[GGA-PBEsol] Pt3Ge2 [Cmcm] (remark: not checked against measurements; the lattice has imaginary phonons at 295 K in one or more functionals): ballistic conductance per area (across the (111) plane) = 0.687 ×10¹⁵ S/m², ballistic conductance per area (mean over all planes) = 0.578 ×10¹⁵ S/m²
[GGA-PBEsol] ScPtGa [Pnma] (remark: not checked against measurements): ballistic conductance per area (across the (111) plane) = 0.597 ×10¹⁵ S/m², ballistic conductance per area (mean over all planes) = 0.568 ×10¹⁵ S/m²
[r2SCAN+SOC] YCoGe2 [Cmcm] (remark: not checked against measurements): ballistic conductance per area (across the (111) plane) = 0.644 ×10¹⁵ S/m², ballistic conductance per area (mean over all planes) = 0.549 ×10¹⁵ S/m²
[GGA-PBEsol] CaAu2 [Imma] (remark: not checked against measurements): ballistic conductance per area (across the (001) plane) = 0.482 ×10¹⁵ S/m², ballistic conductance per area (across the (100) plane) = 0.541 ×10¹⁵ S/m², ballistic conductance per area (across the (010) plane) = 0.391 ×10¹⁵ S/m², ballistic conductance per area (across the (110) plane) = 0.536 ×10¹⁵ S/m², ballistic conductance per area (across the (101) plane) = 0.535 ×10¹⁵ S/m², ballistic conductance per area (across the (011) plane) = 0.439 ×10¹⁵ S/m²
[r²SCAN] Nb7B4C4 [Immm], r²SCAN geometry, a < b < c setting: ballistic conductance per area (across the (111) plane) = 0.430 ×10¹⁵ S/m²